DFT results

Task: estimate the ωB97X-D3(BJ) result for gaseous Pt(CO)3(NH3)⁺ (doublet, cation of: amminetricarbonylplatinum).
Answer: widest C–Pt–N angle 154 deg